Computed values

crystal & case & functional & remark & result \\
\hline
(0001) face of 4H-SiC with a single OH on every outermost silicon & reaction OH* + aniline → NHPh* + H2O, at a gas pressure of 10 Pa, in a 0.98 nm² simulation cell & transition-state theory on ωB97M-V//r²SCAN+rVV10 & r2SCAN+rVV10 missed its lab check on sticking probabilities; a higher saddle may lie on the way; an unconfirmed saddle; on the hexagonally stacked one of this polytype's two terraces; with estimated vibrations & activation energy for reaction out of the adsorbed state from the Arrhenius equation at 250 °C 3.46 eV; log10(k/s⁻¹) from the adsorbed state at 250 °C -20.7; log10 of the reverse rate constant in s⁻¹ at 250 °C -7.1; log10 of the reaction probability at 250 °C -32.2 \\
CCHCHCHC(C)CC_ads on molybdenum (321) & - & RPBE//rev-vdW-DF2 & the same calculation in rev-vdW-DF2 missed its lab check & formation energy w.r.t. CH4(g) + H2(g) 9.76 eV \\
H-capped silicon (100)-(2×1) surface, one H on each atom of the dimers & reaction RuO4 → RuO3* + O* (with further changes of bonds, opening one of the surface's Si-Si bonds, with one of its O inserted into a bond of the surface), 1.18 nm² supercell & optB88-vdW//r²SCAN+rVV10 & not checked against measurements; other bonds change too; the path was followed in a higher electronic state & ΔEr for forming the adsorbed products from the non-interacting reactants -3.90 eV \\
the gas-phase ligand exchange SiH2Cl2 + SiH2Cl2 → SiHCl3 + SiH3Cl & - & r²SCAN-D4//ωB97X-D3(BJ) & not checked against measurements & enthalpy barrier at 298 K with respect to the free reactants on the singlet potential energy surface 158.8 kJ/mol \\
SiO2 on Si(001) under 1.5% biaxial tension & Si atom (bonded to 3 O at 1.64 to 1.65 Å and 1 Si at 2.42 Å; 1.5 Å from the defect's centre; 1.3 Å into the amorphous SiO2 from the interface) at an O vacancy (charge 0; 2.6 Å into the amorphous SiO2 from the interface) in a stack & r²SCAN ΔSCF on HSE06 geometries & atoms' shifts narrowly missed their lab check; one small model of the interface; the frozen core made Si's shifts 12% too large in test molecules; includes this model's interface dipole & Si 2p binding energy shift with respect to the average in the interior of defect-free silicon 3.17 eV \\
beta-silicon nitride & substitutional Y on the Si site (Y_Si), defects of charge -1, no scattering by free electrons or holes, mean over crystal directions & HSE06 (partly with r²SCAN force constants) + T-matrix and Boltzmann transport & the same calculation in r2SCAN missed its lab check on dopants that give free carriers; the defect's scattering is probably a little low; this method makes the pure crystal's conductivity far too high; a defect's relative effect may be much too large & defect concentration for a 10% reduction in lattice thermal conductivity at 300 K 1.6e+18 per cm³; defect concentration for a 50% reduction in lattice thermal conductivity at 300 K 2.4e+19 per cm³ \\
cleavage of hydrogen from surface-bound SiHCH3, with SiCH3 and H both staying adsorbed, on tetragonal MoSi2(112) terminated by silicon & - & harmonic transition-state theory on r²SCAN+rVV10//rev-vdW-DF2 & the same calculation in rev-vdW-DF2 missed its lab check on barriers; the surface itself rearranges & log10 of the backward rate constant in site⁻¹ s⁻¹ at 300 °C and unit coverages 4.3 \\
gaseous PtF & name: platinum monofluoride & CCSD(T)//ωB97X-D3(BJ) & not checked against measurements; includes a large, rough spin-orbit shift & vertical ionisation energy (VIE) 9.98 eV; VDE (anion) 2.44 eV \\
gas-phase reaction MoOCl4 + HOSiH2OSiH2OH → Mo(OSiH2OSiH2OH)(OH)Cl4 & second reactant: a molecular model of a pair of neighbouring silanols; surface modeled: silica & ωB97X-D3(BJ) & - & Hirshfeld partial charge on the Mo atom of the first reactant 0.82 e; H–O interatomic distance for the bond undergoing reaction in the second reactant 0.97 Å; BO_Mayer(H–O) of the reacting bond in reactant 2 0.93 \\
an O vacancy near the interface of SiO2 on Si0.75Ge0.25(001) strained to Si & 5.7 Å into the amorphous SiO2 from interface 1, total charge 0, reaction: Si-Si + H2O → Si-OH + H-Si & HISS + transition-state theory with a kT/h prefactor & one path at one site in one model; not checked against measurements & order of magnitude, log10(k/s⁻¹), of the forward rate with zero-point vibrational energy correction at 125 °C -1.4; order of magnitude, log10(k/s⁻¹), of the forward rate with zero-point vibrational energy correction at 400 °C 4.7; log10 of the ZPE-corrected reverse rate constant in s⁻¹ at 125 °C -30.1; log10 of the ZPE-corrected reverse rate constant in s⁻¹ at 400 °C -12.3 \\
bare TiN(100) & Cl atom (bonded to Si, and to Ti of the surface; Cl-Si 2.47 Å, Cl-surface Ti 2.43 Å; one of 3 alike) of intact adsorbed Si2Cl6, coverage 0.86 per nm² & PBEsol ΔSCF on r²SCAN+rVV10 geometries & not checked against measurements; partly dissociated, with a bond stretched by over 18% & ΔEB(Cl 2p3/2) relative to Si-bonded Cl in Si2Cl6 gas with the surface's pre-adsorption work function added -5.04 eV \\
gas-phase reaction CaEt2 → CaEt + Et & - & ωB97M(2)//PBE0-D3(BJ) & not checked against measurements & bond dissociation enthalpy at 298 K 171.9 kJ/mol \\